At the r2SCAN+rVV10 level, tetragonal Br1 Cl5 Hf1 Rb2 (space group I4mm) shows a ⟨q_Bader⟩(Rb) of 0.88 e, a ⟨q_Bader⟩(Hf) of 2.46 e, a ⟨q_Bader⟩(Br) of -0.67 e and a ⟨q_Bader⟩(Cl) of -0.71 e.
According to DFT-r2SCAN, triclinic S10 Ti5 V1 (space group P-1) has a ⟨q_Bader⟩(Ti) of 1.79 e, a ⟨q_Bader⟩(V) of 1.41 e and a ⟨q_Bader⟩(S) of -1.04 e.
According to DFT-r2SCAN, Ba2GeO4 (space group Pna21) has a ⟨q_Bader⟩(Ba) of 1.60 e, a ⟨q_Bader⟩(Ge) of 2.35 e and a ⟨q_Bader⟩(O) of -1.39 e.
At the r2SCAN+rVV10 level, triclinic C13H14O3S (space group P-1) shows a ⟨q_Bader⟩(C) of 0.17 e, a ⟨q_Bader⟩(H) of 0.10 e, a ⟨q_Bader⟩(O) of -1.22 e and a ⟨q_Bader⟩(S) of 0.08 e.
According to r2SCAN+U, tetragonal Ga1 Mo1 O6 V1 (space group P42nm) has a ⟨q_Bader⟩(Ga) of 2.04 e, a ⟨q_Bader⟩(V) of 2.26 e, a ⟨q_Bader⟩(Mo) of 2.72 e and a ⟨q_Bader⟩(O) of -1.17 e.
At the DFT-r2SCAN level, ScCo2AlC (space group Cmcm) shows a ⟨q_Bader⟩(Sc) of 1.72 e, a ⟨q_Bader⟩(Co) of -1.08 e, a ⟨q_Bader⟩(Al) of 1.71 e and a ⟨q_Bader⟩(C) of -1.27 e.
At the DFT-r2SCAN level, TiVPd4 (space group Pmmm) shows a ⟨q_Bader⟩(Ti) of 1.46 e, a ⟨q_Bader⟩(V) of 1.16 e and a ⟨q_Bader⟩(Pd) of -0.66 e.
At the DFT-r2SCAN level, cubic Hf1 Mn1 (space group Pm-3m) shows a ⟨q_Bader⟩(Hf) of 0.93 e and a ⟨q_Bader⟩(Mn) of -0.93 e.
At the DFT-r2SCAN level, orthorhombic Au2 Pd1 Y1 (space group Pmmn) shows a ⟨q_Bader⟩(Y) of 1.81 e, a ⟨q_Bader⟩(Pd) of -0.51 e and a ⟨q_Bader⟩(Au) of -0.65 e.
At the DFT-r2SCAN level, HoMn6Sn6 (space group P6/mmm) shows a ⟨q_Bader⟩(Ho) of 1.49 e, a ⟨q_Bader⟩(Mn) of 0.26 e and a ⟨q_Bader⟩(Sn) of -0.51 e.
At the r2SCAN+rVV10 level, rhombohedral Al1 Ir1 Sr2 (space group R3m) shows a ⟨q_Bader⟩(Sr) of 0.94 e, a ⟨q_Bader⟩(Ir) of -3.26 e and a ⟨q_Bader⟩(Al) of 1.37 e.
At the r2SCAN+rVV10 level, monoclinic Cs2 Mg1 Te6 U2 (space group C2/m) shows a ⟨q_Bader⟩(Cs) of 0.78 e, a ⟨q_Bader⟩(Mg) of 1.65 e, a ⟨q_Bader⟩(U) of 1.77 e and a ⟨q_Bader⟩(Te) of -1.13 e.